Simulation summary

According to r2SCAN meta-GGA, WFeRhPt [I-4m2] has a field gradient Vzz (Pt) of -2.13 ×10²¹ V/m² and a field gradient's asymmetry (Pt) of 0.00.

At the r2SCAN + spin-orbit coupling level, V2FeCuO7 [C2] shows an orbital moments (spins along b, Fe) of 0.026 μB, an orbital moments (spins along [1 0 0.65], Cu) of 0.012 μB and an orbital moments (spins along [1 0 0.65], Fe) of 0.026 μB.

At the r2SCAN+rVV10 level, the 193Ir Mössbauer spectrum of Bi12Ir4Ca [Im-3] shows a quadrupole splitting (Ir) of 0.17 mm/s, a field gradient Vzz (Ir) of 1.08 ×10²¹ V/m² and a field gradient's asymmetry (Ir) of 0.00.

At the r2SCAN meta-GGA level, GaMn3Ti2 [P63/mmc] shows an energy above hull of 31 meV/atom.

At the r2SCAN meta-GGA level, Sr2InGaS5 [Cmc21] shows a rms displacement at 298 K (Ga, a) of 0.092 Å, a rms displacement at 298 K (Ga, b) of 0.106 Å, a rms displacement at 298 K (Ga, c) of 0.099 Å, a rms displacement at 298 K (S, a) of 0.098 Å, a rms displacement at 298 K (S, b) of 0.117 Å and a rms displacement at 298 K (S, c) of 0.102 Å.

At the r2SCAN with HSE06 band edges level, Nb_Zr in barium zirconate [I4/mcm] (in the growth environment that most promotes this defect) (remark: further charges may be stable) shows a formation energy with Fermi level at valence band top (charge +1) of -3.75 eV, a formation energy with Fermi level at valence band top (charge 0) of 0.09 eV, a formation energy with Fermi level at valence band top (charge -1) of 4.87 eV and a formation energy with Fermi level at valence band top (charge -2) of 9.51 eV.

At the r2SCAN meta-GGA level, the 193Ir Mössbauer spectrum of Ir2Sr2Ge2B [C2/m] shows a quadrupole splitting (Ir) of 0.78 mm/s, a field gradient Vzz (Ir) of 4.97 ×10²¹ V/m² and a field gradient's asymmetry (Ir) of 0.26.

According to HSE06 + spin-orbit coupling, Bi6GeTe10 [R-3m] has a undoped conductivity over relaxation time (c, 300 K) of 0.032 ×10¹⁸ per Ω m s and a undoped conductivity over relaxation time (c, 600 K) of 0.28 ×10¹⁸ per Ω m s.

According to r2SCAN meta-GGA, Fe2YSr3O9 [P-3m1] has a Curie temperature of 270 K, a spin wave stiffness of 347 meV Å² and an exchange stiffness of 5.1 pJ/m.

According to r2SCAN meta-GGA, Pd2PtAg [Cmmm] has a field gradient's asymmetry (Pd) of 0.13, a field gradient Vzz (Pt) of -4.17 ×10²¹ V/m² and a field gradient's asymmetry (Pt) of 0.68.

According to HSE06 hybrid DFT, Ge_i in 4H-germanium (remark: further charges may be stable) has a transition level above valence band (+2/0) of 0.03 eV and a transition level below conduction band (+2/0) of 0.54 eV.

At the r2SCAN meta-GGA level, barium hexafluoroiridate(IV) [R-3] shows a quadrupole coupling size (Ir) of 902 MHz and a highest NQR line (Ir) of 451 MHz.

At the r2SCAN+rVV10 with HSE06 band edges level, the RbDyO2(0001) (R-3m)/Bi2O2Te(101) (I4/mmm) interface (remark: 4f levels left out) shows a conduction offset (film less substrate) of 5.10 eV.

According to r2SCAN meta-GGA, Au2ScCaSi2 [P-6m2] has a field gradient's asymmetry (Au) of 0.00, a quadrupole coupling size (Au) of 410 MHz and a highest NQR line (Au) of 205 MHz.

According to r2SCAN with HSE06 band edges, La_i in Zn2La2O5 [Pnma] (in the growth environment that most promotes this defect) (remark: further charges may be stable) has a formation energy with Fermi level at valence band top (charge +3) of -0.89 eV.

At the r2SCAN meta-GGA level, SnInIrBa [R3m] shows a field gradient Vzz (Ir) of 19.6 ×10²¹ V/m² and a field gradient's asymmetry (Ir) of 0.00.